Relaxed structures from a DFT study of ZnEt2 adsorbed on bare tetragonal SrTiO3(001), TiO2-ended

They can include metastable forms and reference structures, such as a clean host or a free molecule. Learned potentials proposed many of the starting structures, and made any amorphous part.

A slab (C4H10O64Sr16Ti24Zn), relaxed in r2SCAN+rVV10 with the first 40 atoms held:
119
Lattice="11.0046 0 0 0 11.0046 0 0 0 32" pbc="T T F"
O 1.368 1.44 5.019
O 4.113 1.425 5.011
O 6.871 1.44 5.019
O 9.615 1.425 5.011
O 1.376 4.192 5.007
O 4.133 4.176 5
O 6.878 4.192 5.007
O 9.636 4.176 5
O 1.368 6.943 5.019
O 4.113 6.928 5.011
O 6.871 6.943 5.019
O 9.615 6.928 5.011
O 1.376 9.694 5.007
O 4.133 9.679 5
O 6.878 9.694 5.007
O 9.636 9.679 5
Ti 2.747 2.672 5.094
Ti 8.249 2.672 5.094
Ti 5.495 5.42 5.092
Ti 10.997 5.42 5.092
Ti 2.747 8.175 5.094
Ti 8.249 8.175 5.094
Ti 5.495 10.922 5.092
Ti 10.997 10.922 5.092
Sr -0.001 2.709 6.84
Sr 5.502 2.709 6.84
Sr 2.739 5.46 6.839
Sr 8.241 5.46 6.839
Sr -0.001 8.211 6.84
Sr 5.502 8.211 6.84
Sr 2.739 10.963 6.839
Sr 8.241 10.963 6.839
O 5.492 0.015 6.94
O 10.994 0.015 6.94
O 2.755 2.787 6.94
O 8.258 2.787 6.94
O 5.492 5.518 6.94
O 10.994 5.518 6.94
O 2.755 8.29 6.94
O 8.258 8.29 6.94
O 1.488 1.296 8.886
O 6.992 1.294 8.883
O 4.234 1.536 8.89
O 9.745 1.525 8.884
Ti 2.743 2.676 8.882
Ti 8.246 2.665 8.889
O 1.258 4.046 8.874
O 6.76 4.044 8.904
O 4.009 4.283 8.912
O 9.513 4.274 8.911
Ti 5.485 5.431 8.89
Ti 10.98 5.428 8.88
O 1.498 6.797 8.89
O 6.995 6.785 8.879
O 4.246 7.032 8.896
O 9.757 7.019 8.886
Ti 2.757 8.179 8.89
Ti 8.248 8.172 8.931
O 1.256 9.547 8.904
O 6.759 9.543 8.922
O 3.997 9.781 8.902
O 9.511 9.778 8.91
Ti 5.477 10.926 8.93
Ti 10.977 10.922 8.888
O 0.008 0.033 10.849
O 5.481 0.046 10.85
O 2.725 2.787 10.844
O 8.264 2.754 10.848
O 0.036 5.502 10.847
Sr 5.479 2.725 10.928
Sr 10.971 2.712 10.911
Sr 2.734 5.488 10.92
O 5.512 5.534 10.856
Sr 8.226 5.466 10.929
O 8.283 8.223 10.85
Sr 10.981 8.226 10.93
O 2.762 8.264 10.858
Sr 2.719 10.974 10.93
Sr 5.508 8.25 10.981
Sr 8.201 10.948 10.955
O 4.127 1.41 12.74
Ti 2.673 2.728 12.677
Ti 8.176 2.729 12.69
Ti 10.983 5.426 12.678
Ti 5.42 5.479 12.695
O 9.675 6.871 12.749
Ti 2.667 8.232 12.697
O 6.905 9.642 12.664
Ti 10.924 10.988 12.689
Ti 5.379 0.018 12.773
O 1.403 1.414 12.784
O 6.91 1.403 12.782
O 9.658 1.375 12.799
O 4.171 4.137 12.774
O 6.929 4.143 12.776
O 9.686 4.135 12.771
O 1.423 4.165 12.799
O 1.407 6.904 12.788
O 4.17 6.891 12.803
O 6.923 6.891 12.808
Ti 8.269 8.123 12.779
O 9.677 9.64 12.765
O 1.423 9.651 12.783
O 4.164 9.657 12.799
Zn 6.931 9.675 14.616
H 5.158 0.796 14.815
H 8.649 7.495 14.844
C 8.231 8.365 15.377
H 10.075 9.516 15.369
C 5.615 10.968 15.374
H 3.827 9.735 15.485
H 6.279 0.508 16.057
H 7.574 7.877 16.108
C 9.379 9.085 16.092
C 4.516 10.245 16.16
H 9.954 8.407 16.731
H 9.016 9.898 16.726
H 4.932 9.493 16.835
H 3.925 10.937 16.768

A slab (C4H10O64Sr16Ti24Zn), relaxed in r2SCAN+rVV10 with the first 40 atoms held:
119
Lattice="11.0046 0 0 0 11.0046 0 0 0 32" pbc="T T F"
O 1.368 1.44 5.019
O 4.113 1.425 5.011
O 6.871 1.44 5.019
O 9.615 1.425 5.011
O 1.376 4.192 5.007
O 4.133 4.176 5
O 6.878 4.192 5.007
O 9.636 4.176 5
O 1.368 6.943 5.019
O 4.113 6.928 5.011
O 6.871 6.943 5.019
O 9.615 6.928 5.011
O 1.376 9.694 5.007
O 4.133 9.679 5
O 6.878 9.694 5.007
O 9.636 9.679 5
Ti 2.747 2.672 5.094
Ti 8.249 2.672 5.094
Ti 5.495 5.42 5.092
Ti 10.997 5.42 5.092
Ti 2.747 8.175 5.094
Ti 8.249 8.175 5.094
Ti 5.495 10.922 5.092
Ti 10.997 10.922 5.092
Sr -0.001 2.709 6.84
Sr 5.502 2.709 6.84
Sr 2.739 5.46 6.839
Sr 8.241 5.46 6.839
Sr -0.001 8.211 6.84
Sr 5.502 8.211 6.84
Sr 2.739 10.963 6.839
Sr 8.241 10.963 6.839
O 5.492 0.015 6.94
O 10.994 0.015 6.94
O 2.755 2.787 6.94
O 8.258 2.787 6.94
O 5.492 5.518 6.94
O 10.994 5.518 6.94
O 2.755 8.29 6.94
O 8.258 8.29 6.94
O 1.49 1.294 8.896
O 6.985 1.295 8.905
O 4.241 1.525 8.901
O 9.739 1.528 8.875
Ti 2.745 2.677 8.89
Ti 8.245 2.684 8.879
O 1.254 4.041 8.893
O 6.766 4.045 8.902
O 4.004 4.269 8.896
O 9.509 4.271 8.896
Ti 5.459 5.436 8.901
Ti 10.988 5.431 8.888
O 1.487 6.789 8.933
O 6.998 6.798 8.915
O 4.259 7.014 8.881
O 9.748 7.024 8.879
Ti 8.255 8.176 8.892
O 1.255 9.55 8.928
O 6.763 9.549 8.908
O 4.009 9.786 8.875
O 9.51 9.784 8.876
Ti 5.474 10.922 8.886
Ti 10.977 10.929 8.885
Ti 2.754 8.184 8.975
O 10.966 0.044 10.841
O 8.274 2.748 10.85
O 8.334 8.293 10.835
Sr 5.473 2.737 10.913
Sr 10.981 2.733 10.907
O 2.754 2.774 10.852
O 5.477 5.48 10.857
Sr 8.211 5.481 10.911
O 10.971 5.485 10.853
Sr 5.457 8.22 10.944
Sr 10.997 8.23 10.931
O 2.855 8.279 10.856
Sr 2.725 10.959 10.936
O 5.471 10.98 10.864
Sr 8.22 10.973 10.91
Sr 2.734 5.514 10.973
Ti 10.905 0.006 12.681
Ti 5.466 0.053 12.703
Ti 2.651 2.743 12.69
Ti 8.208 2.739 12.679
Ti 5.452 5.428 12.726
Ti 10.897 5.476 12.69
O 1.384 6.881 12.715
O 6.939 6.902 12.664
Ti 8.189 8.249 12.678
O 1.427 9.673 12.705
O 4.147 1.339 12.769
O 1.4 1.395 12.773
O 6.9 1.377 12.774
O 9.641 1.369 12.795
O 1.43 4.142 12.794
O 4.187 4.103 12.796
O 6.939 4.123 12.761
O 9.669 4.094 12.792
O 9.67 6.849 12.813
O 4.23 6.861 12.849
O 6.973 9.636 12.772
O 9.718 9.621 12.797
Ti 2.558 8.25 12.912
O 4.299 9.572 12.979
Zn 4.826 8.216 14.354
H 6.877 5.733 14.745
H 1.631 8.478 14.892
H 2.389 5.964 15.071
C 2.656 8.127 15.124
H 5.197 5.475 15.31
C 6.157 5.966 15.537
C 6.014 7.484 15.722
H 7.007 7.947 15.721
C 2.567 6.76 15.8
H 3.017 8.894 15.821
H 3.494 6.518 16.322
H 6.533 5.449 16.427
H 1.765 6.72 16.545
H 5.588 7.701 16.706

A slab (C4H10O64Sr16Ti24Zn), relaxed in r2SCAN+rVV10 with the first 40 atoms held:
119
Lattice="11.0046 0 0 0 11.0046 0 0 0 32" pbc="T T F"
O 1.368 1.44 5.019
O 4.113 1.425 5.011
O 6.871 1.44 5.019
O 9.615 1.425 5.011
O 1.376 4.192 5.007
O 4.133 4.176 5
O 6.878 4.192 5.007
O 9.636 4.176 5
O 1.368 6.943 5.019
O 4.113 6.928 5.011
O 6.871 6.943 5.019
O 9.615 6.928 5.011
O 1.376 9.694 5.007
O 4.133 9.679 5
O 6.878 9.694 5.007
O 9.636 9.679 5
Ti 2.747 2.672 5.094
Ti 8.249 2.672 5.094
Ti 5.495 5.42 5.092
Ti 10.997 5.42 5.092
Ti 2.747 8.175 5.094
Ti 8.249 8.175 5.094
Ti 5.495 10.922 5.092
Ti 10.997 10.922 5.092
Sr -0.001 2.709 6.84
Sr 5.502 2.709 6.84
Sr 2.739 5.46 6.839
Sr 8.241 5.46 6.839
Sr -0.001 8.211 6.84
Sr 5.502 8.211 6.84
Sr 2.739 10.963 6.839
Sr 8.241 10.963 6.839
O 5.492 0.015 6.94
O 10.994 0.015 6.94
O 2.755 2.787 6.94
O 8.258 2.787 6.94
O 5.492 5.518 6.94
O 10.994 5.518 6.94
O 2.755 8.29 6.94
O 8.258 8.29 6.94
O 1.493 1.288 8.882
O 6.993 1.298 8.89
O 4.245 1.53 8.869
O 9.743 1.526 8.897
Ti 2.742 2.674 8.881
Ti 8.254 2.679 8.89
O 1.267 4.033 8.892
O 6.757 4.043 8.891
O 4.012 4.278 8.92
O 9.508 4.272 8.913
Ti 5.49 5.428 8.89
Ti 10.982 5.426 8.931
O 1.497 6.793 8.878
O 6.988 6.794 8.884
O 4.243 7.029 8.896
O 9.745 7.024 8.913
Ti 2.744 8.169 8.889
Ti 8.249 8.175 8.931
O 1.255 9.545 8.901
O 6.75 9.556 8.898
O 4.002 9.782 8.906
O 9.508 9.784 8.902
Ti 5.475 10.93 8.882
Ti 10.98 10.919 8.889
O 0.012 0.027 10.849
O 5.481 0.052 10.844
O 2.773 2.727 10.847
O 2.755 8.261 10.85
O 8.232 8.287 10.85
Sr 5.488 2.737 10.912
Sr 10.986 2.72 10.928
O 8.248 2.767 10.855
O 0.045 5.497 10.85
Sr 2.723 5.475 10.931
O 5.527 5.529 10.857
Sr 5.481 8.227 10.933
Sr 2.706 10.958 10.916
Sr 8.224 10.977 10.926
Sr 8.256 5.5 10.975
Sr 10.963 8.204 10.965
Ti 2.728 2.672 12.68
Ti 8.169 2.726 12.694
O 1.439 4.14 12.745
Ti 5.421 5.479 12.694
O 9.643 6.878 12.669
Ti 2.674 8.234 12.692
O 6.896 9.681 12.733
Ti 5.426 10.984 12.676
Ti 10.926 10.989 12.691
O 1.411 1.404 12.793
O 4.152 1.395 12.805
O 6.901 1.405 12.787
O 9.659 1.381 12.782
O 4.177 4.133 12.766
O 9.691 4.126 12.784
O 6.939 4.16 12.804
Ti 0.018 5.375 12.776
O 1.408 6.908 12.789
O 4.16 6.881 12.788
O 6.902 6.925 12.809
Ti 8.133 8.271 12.775
O 1.422 9.647 12.785
O 4.173 9.648 12.772
O 9.679 9.644 12.776
Zn 9.676 6.916 14.622
H 0.361 4.716 14.844
H 7.922 9.06 14.812
C 10.964 5.592 15.38
H 1.819 6.717 15.371
C 8.372 8.224 15.374
H 6.573 7.005 15.486
H 10.301 5.11 16.111
C 1.12 6.291 16.094
H 9.039 8.765 16.057
C 7.265 7.513 16.16
H 1.687 5.601 16.726
H 0.771 7.105 16.735
H 7.673 6.761 16.84
H 6.678 8.212 16.763

A slab (C4H10O64Sr16Ti24Zn), relaxed in r2SCAN+rVV10 with the first 40 atoms held:
119
Lattice="11.0046 0 0 0 11.0046 0 0 0 32" pbc="T T F"
O 1.368 1.44 5.019
O 4.113 1.425 5.011
O 6.871 1.44 5.019
O 9.615 1.425 5.011
O 1.376 4.192 5.007
O 4.133 4.176 5
O 6.878 4.192 5.007
O 9.636 4.176 5
O 1.368 6.943 5.019
O 4.113 6.928 5.011
O 6.871 6.943 5.019
O 9.615 6.928 5.011
O 1.376 9.694 5.007
O 4.133 9.679 5
O 6.878 9.694 5.007
O 9.636 9.679 5
Ti 2.747 2.672 5.094
Ti 8.249 2.672 5.094
Ti 5.495 5.42 5.092
Ti 10.997 5.42 5.092
Ti 2.747 8.175 5.094
Ti 8.249 8.175 5.094
Ti 5.495 10.922 5.092
Ti 10.997 10.922 5.092
Sr -0.001 2.709 6.84
Sr 5.502 2.709 6.84
Sr 2.739 5.46 6.839
Sr 8.241 5.46 6.839
Sr -0.001 8.211 6.84
Sr 5.502 8.211 6.84
Sr 2.739 10.963 6.839
Sr 8.241 10.963 6.839
O 5.492 0.015 6.94
O 10.994 0.015 6.94
O 2.755 2.787 6.94
O 8.258 2.787 6.94
O 5.492 5.518 6.94
O 10.994 5.518 6.94
O 2.755 8.29 6.94
O 8.258 8.29 6.94
O 1.485 1.294 8.888
O 6.999 1.298 8.878
O 4.236 1.533 8.869
O 9.749 1.528 8.883
Ti 2.755 2.661 8.887
Ti 8.258 2.663 8.887
O 1.259 4.048 8.91
O 6.761 4.049 8.917
O 4.009 4.276 8.918
O 9.513 4.277 8.905
Ti 5.487 5.423 8.896
Ti 10.989 5.429 8.881
O 1.483 6.795 8.877
O 6.993 6.796 8.866
O 4.235 7.028 8.883
O 9.745 7.026 8.885
Ti 2.761 8.179 8.888
Ti 8.246 8.177 8.888
O 1.248 9.545 8.899
O 6.762 9.541 8.935
O 3.994 9.771 8.932
O 9.504 9.78 8.912
Ti 10.985 10.919 8.892
Ti 5.481 10.933 8.977
O 8.267 2.749 10.848
O 5.504 5.587 10.842
O 8.269 8.227 10.85
O 10.994 0.026 10.85
O 5.482 0.1 10.856
O 2.755 2.731 10.854
Sr 5.498 2.688 10.931
Sr 11.003 2.702 10.907
Sr 2.747 5.462 10.916
Sr 8.233 5.46 10.91
O 11.001 5.534 10.854
O 2.719 8.235 10.851
Sr 5.494 8.229 10.945
Sr 11 8.215 10.915
Sr 2.767 10.966 10.966
Sr 8.204 10.967 10.956
Ti 2.683 2.711 12.695
Ti 8.307 2.708 12.691
O 4.134 4.191 12.722
O 6.878 4.208 12.733
Ti 5.499 5.431 12.689
Ti 10.996 5.452 12.684
Ti 8.26 8.148 12.69
Ti 2.728 8.15 12.693
O 4.099 9.657 12.743
O 6.887 9.664 12.72
Ti 10.992 10.909 12.689
O 1.371 1.426 12.774
O 9.608 1.412 12.785
O 1.381 4.177 12.775
O 9.636 4.165 12.78
O 1.348 6.916 12.797
O 4.1 6.932 12.801
O 6.872 6.949 12.807
O 9.627 6.899 12.792
O 1.363 9.678 12.775
O 9.625 9.666 12.779
O 4.136 1.506 12.926
O 6.846 1.523 12.852
Ti 5.494 10.819 12.919
Zn 5.503 2.114 14.326
H 5.416 9.94 14.971
H 7.849 10.735 14.989
C 5.694 11 15.128
H 5.022 4.352 15.379
C 7.103 0.061 15.716
C 5.612 3.486 15.714
H 4.942 0.34 15.848
H 6.648 3.84 15.771
H 7.371 1.084 15.998
H 7.207 10.452 16.618
H 4.08 2.753 17.088
C 5.131 3.052 17.1
H 5.699 2.194 17.47
H 5.232 3.846 17.846

A slab (C4H10O64Sr16Ti24Zn), relaxed in r2SCAN+rVV10 with the first 40 atoms held:
119
Lattice="11.0046 0 0 0 11.0046 0 0 0 32" pbc="T T F"
O 1.368 1.44 5.019
O 4.113 1.425 5.011
O 6.871 1.44 5.019
O 9.615 1.425 5.011
O 1.376 4.192 5.007
O 4.133 4.176 5
O 6.878 4.192 5.007
O 9.636 4.176 5
O 1.368 6.943 5.019
O 4.113 6.928 5.011
O 6.871 6.943 5.019
O 9.615 6.928 5.011
O 1.376 9.694 5.007
O 4.133 9.679 5
O 6.878 9.694 5.007
O 9.636 9.679 5
Ti 2.747 2.672 5.094
Ti 8.249 2.672 5.094
Ti 5.495 5.42 5.092
Ti 10.997 5.42 5.092
Ti 2.747 8.175 5.094
Ti 8.249 8.175 5.094
Ti 5.495 10.922 5.092
Ti 10.997 10.922 5.092
Sr -0.001 2.709 6.84
Sr 5.502 2.709 6.84
Sr 2.739 5.46 6.839
Sr 8.241 5.46 6.839
Sr -0.001 8.211 6.84
Sr 5.502 8.211 6.84
Sr 2.739 10.963 6.839
Sr 8.241 10.963 6.839
O 5.492 0.015 6.94
O 10.994 0.015 6.94
O 2.755 2.787 6.94
O 8.258 2.787 6.94
O 5.492 5.518 6.94
O 10.994 5.518 6.94
O 2.755 8.29 6.94
O 8.258 8.29 6.94
O 1.483 1.301 8.9
O 6.993 1.287 8.891
O 4.236 1.528 8.889
O 9.744 1.53 8.889
Ti 2.743 2.69 8.88
Ti 8.242 2.672 8.892
O 1.261 4.049 8.91
O 6.755 4.034 8.888
O 4.005 4.273 8.905
O 9.511 4.271 8.916
Ti 5.493 5.435 8.887
Ti 10.958 5.444 8.884
O 1.496 6.799 8.903
O 6.987 6.776 8.918
O 4.248 7.024 8.888
O 9.767 7.01 8.865
Ti 2.758 8.175 8.905
O 6.752 9.546 8.923
O 1.261 9.555 8.922
O 4.005 9.783 8.894
O 9.517 9.787 8.883
Ti 5.477 10.926 8.888
Ti 10.974 10.93 8.883
Ti 8.251 8.184 8.985
O 5.482 0.04 10.849
O 8.244 2.762 10.85
O 8.352 8.257 10.829
O 10.968 0.011 10.86
Sr 5.477 2.734 10.906
Sr 10.972 2.737 10.896
O 2.753 2.755 10.86
Sr 2.718 5.493 10.919
O 5.486 5.484 10.853
O 10.99 5.53 10.861
Sr 10.958 8.23 10.896
O 2.802 8.255 10.854
Sr 2.715 10.966 10.915
Sr 8.228 5.53 10.975
Sr 5.517 8.226 10.96
Sr 8.225 10.928 10.963
Ti 5.417 0.002 12.685
Ti 10.956 0.067 12.696
Ti 2.713 2.736 12.684
Ti 8.151 2.742 12.686
Ti 10.966 5.422 12.698
Ti 5.412 5.477 12.69
O 6.901 6.869 12.737
Ti 2.702 8.248 12.718
O 1.425 9.621 12.746
O 1.397 1.381 12.79
O 4.136 1.377 12.793
O 6.899 1.391 12.777
O 9.645 1.362 12.777
O 1.417 4.141 12.786
O 4.157 4.106 12.786
O 6.918 4.133 12.792
O 9.666 4.134 12.764
O 1.418 6.908 12.773
O 4.173 6.856 12.788
O 4.187 9.635 12.779
O 6.912 9.66 12.75
O 9.776 6.918 12.937
Ti 8.073 8.244 13.032
O 9.773 9.591 12.953
Zn 10.746 8.239 14.134
H 2.639 7.382 14.998
H 2.638 9.185 14.955
H 7.76 5.942 15.191
C 8.131 8.081 15.155
H 7.075 8.386 15.253
C 2.319 8.296 15.519
H 9.376 6.379 15.699
C 8.329 6.692 15.746
H 8.707 8.843 15.694
C 0.81 8.305 15.771
H 0.54 9.204 16.334
H 0.542 7.462 16.416
H 2.916 8.319 16.437
H 8.028 6.635 16.799

A slab (C4H10O64Sr16Ti24Zn), relaxed in r2SCAN+rVV10 with the first 40 atoms held:
119
Lattice="11.0046 0 0 0 11.0046 0 0 0 32" pbc="T T F"
O 1.368 1.44 5.019
O 4.113 1.425 5.011
O 6.871 1.44 5.019
O 9.615 1.425 5.011
O 1.376 4.192 5.007
O 4.133 4.176 5
O 6.878 4.192 5.007
O 9.636 4.176 5
O 1.368 6.943 5.019
O 4.113 6.928 5.011
O 6.871 6.943 5.019
O 9.615 6.928 5.011
O 1.376 9.694 5.007
O 4.133 9.679 5
O 6.878 9.694 5.007
O 9.636 9.679 5
Ti 2.747 2.672 5.094
Ti 8.249 2.672 5.094
Ti 5.495 5.42 5.092
Ti 10.997 5.42 5.092
Ti 2.747 8.175 5.094
Ti 8.249 8.175 5.094
Ti 5.495 10.922 5.092
Ti 10.997 10.922 5.092
Sr -0.001 2.709 6.84
Sr 5.502 2.709 6.84
Sr 2.739 5.46 6.839
Sr 8.241 5.46 6.839
Sr -0.001 8.211 6.84
Sr 5.502 8.211 6.84
Sr 2.739 10.963 6.839
Sr 8.241 10.963 6.839
O 5.492 0.015 6.94
O 10.994 0.015 6.94
O 2.755 2.787 6.94
O 8.258 2.787 6.94
O 5.492 5.518 6.94
O 10.994 5.518 6.94
O 2.755 8.29 6.94
O 8.258 8.29 6.94
O 1.486 1.301 8.909
O 7.003 1.288 8.902
O 4.231 1.539 8.873
O 9.746 1.531 8.888
Ti 2.759 2.673 8.883
Ti 8.256 2.663 8.885
O 6.751 4.034 8.907
O 1.256 4.053 8.912
O 4 4.289 8.899
O 9.509 4.284 8.899
Ti 5.49 5.415 8.893
Ti 10.988 5.435 8.885
O 1.494 6.805 8.918
O 7.004 6.778 8.879
O 4.246 7.032 8.912
O 9.753 7.031 8.888
Ti 2.782 8.191 8.888
Ti 8.243 8.177 8.887
O 1.246 9.549 8.914
O 6.764 9.518 8.927
O 3.977 9.769 8.862
O 9.5 9.78 8.909
Ti 10.98 10.918 8.906
Ti 5.483 10.924 8.979
O 5.413 0.014 10.809
O 8.273 2.785 10.847
O 10.979 0.018 10.863
Sr 11.002 2.701 10.914
O 2.781 2.769 10.858
Sr 2.747 5.471 10.915
O 5.511 5.534 10.851
Sr 8.239 5.455 10.905
O 10.989 5.532 10.86
Sr 0.008 8.226 10.922
O 8.275 8.224 10.86
O 2.788 8.326 10.874
Sr 8.197 10.95 10.945
Sr 2.776 10.975 10.884
Sr 5.481 2.646 10.962
Sr 5.507 8.271 10.982
O 6.853 1.42 12.703
Ti 2.713 2.728 12.696
Ti 8.256 2.698 12.678
Ti 5.508 5.415 12.682
Ti 10.983 5.435 12.689
Ti 8.26 8.135 12.697
Ti 2.76 8.155 12.708
Ti 10.942 10.941 12.726
O 9.588 1.405 12.781
O 1.346 1.459 12.757
O 1.387 4.203 12.788
O 4.146 4.158 12.767
O 6.884 4.164 12.774
O 9.641 4.151 12.778
O 4.125 6.925 12.773
O 6.88 6.913 12.795
O 9.631 6.898 12.819
O 1.365 6.96 12.772
O 6.891 9.643 12.755
O 9.643 9.647 12.78
O 1.424 9.762 12.831
O 3.998 1.371 12.947
O 4.066 9.721 13.019
Ti 5.643 10.939 13.083
Zn 2.873 10.961 14.084
H 0.053 0.967 14.905
H 8.01 0.112 15.107
H 0.082 10.177 15.072
C 5.826 0.071 15.181
H 7.265 1.677 15.424
C 0.389 0.124 15.529
H 5.687 10.038 15.514
C 7.185 0.605 15.631
H 5.014 0.662 15.621
C 1.899 0.176 15.768
H 2.166 1.125 16.243
H 10.796 0.205 16.444
H 2.19 10.4 16.477
H 7.349 0.477 16.707

A slab (C4H10O64Sr16Ti24Zn), relaxed in r2SCAN+rVV10 with the first 40 atoms held:
119
Lattice="11.0046 0 0 0 11.0046 0 0 0 32" pbc="T T F"
O 1.368 1.44 5.019
O 4.113 1.425 5.011
O 6.871 1.44 5.019
O 9.615 1.425 5.011
O 1.376 4.192 5.007
O 4.133 4.176 5
O 6.878 4.192 5.007
O 9.636 4.176 5
O 1.368 6.943 5.019
O 4.113 6.928 5.011
O 6.871 6.943 5.019
O 9.615 6.928 5.011
O 1.376 9.694 5.007
O 4.133 9.679 5
O 6.878 9.694 5.007
O 9.636 9.679 5
Ti 2.747 2.672 5.094
Ti 8.249 2.672 5.094
Ti 5.495 5.42 5.092
Ti 10.997 5.42 5.092
Ti 2.747 8.175 5.094
Ti 8.249 8.175 5.094
Ti 5.495 10.922 5.092
Ti 10.997 10.922 5.092
Sr -0.001 2.709 6.84
Sr 5.502 2.709 6.84
Sr 2.739 5.46 6.839
Sr 8.241 5.46 6.839
Sr -0.001 8.211 6.84
Sr 5.502 8.211 6.84
Sr 2.739 10.963 6.839
Sr 8.241 10.963 6.839
O 5.492 0.015 6.94
O 10.994 0.015 6.94
O 2.755 2.787 6.94
O 8.258 2.787 6.94
O 5.492 5.518 6.94
O 10.994 5.518 6.94
O 2.755 8.29 6.94
O 8.258 8.29 6.94
O 1.474 1.273 8.859
O 6.992 1.29 8.88
O 4.254 1.51 8.918
O 9.737 1.524 8.909
Ti 8.252 2.667 8.907
O 6.757 4.049 8.901
O 1.241 4.051 8.875
O 4.011 4.282 8.922
O 9.507 4.278 8.92
Ti 5.484 5.42 8.883
Ti 10.992 5.423 8.882
O 1.49 6.796 8.884
O 6.994 6.802 8.883
O 4.245 7.032 8.883
O 9.741 7.031 8.902
Ti 2.756 8.167 8.892
Ti 8.255 8.187 8.883
O 1.252 9.537 8.903
O 6.763 9.546 8.889
O 4.007 9.778 8.921
O 9.515 9.78 8.931
Ti 0.012 10.936 8.886
Ti 5.476 10.935 8.887
Ti 2.751 2.676 8.98
O 2.667 2.76 10.818
O 5.517 5.559 10.848
O 2.75 8.258 10.85
O 5.537 0.001 10.858
O 0.039 0.063 10.867
Sr 0.035 2.721 10.89
O 8.221 2.758 10.861
O 0.023 5.533 10.854
Sr 8.244 5.454 10.915
Sr 0.005 8.224 10.91
Sr 5.498 8.22 10.9
O 8.234 8.271 10.858
Sr 8.256 10.984 10.927
Sr 2.754 0.021 10.967
Sr 5.466 2.71 10.952
Sr 2.723 5.399 10.977
Ti 8.206 2.679 12.728
O 4.127 4.149 12.714
Ti 5.53 5.476 12.676
Ti 10.964 5.487 12.691
Ti 2.757 8.166 12.682
Ti 8.242 8.203 12.686
Ti 0.018 10.911 12.7
Ti 5.507 10.899 12.693
O 4.115 1.363 12.767
O 6.865 1.421 12.794
O 9.641 1.467 12.812
O 6.855 4.186 12.774
O 9.621 4.18 12.752
O 1.367 6.925 12.776
O 4.105 6.895 12.789
O 6.861 6.929 12.788
O 9.611 6.926 12.789
O 4.149 9.642 12.765
O 1.393 9.691 12.77
O 6.899 9.673 12.809
O 9.636 9.678 12.764
O 1.265 4.135 12.912
O 1.284 1.473 12.984
Ti 2.902 2.709 13.056
Zn 0.186 2.73 14.096
H 8.33 3.692 14.897
H 8.37 1.895 15.051
H 3.283 5.124 15.125
C 2.953 2.977 15.156
H 4.007 2.681 15.279
C 8.668 2.846 15.515
H 1.676 4.666 15.648
H 2.363 2.229 15.701
C 2.729 4.379 15.703
C 10.176 2.907 15.76
H 10.429 3.849 16.256
H 8.07 2.917 16.429
H 10.47 2.116 16.457
H 3.032 4.472 16.752
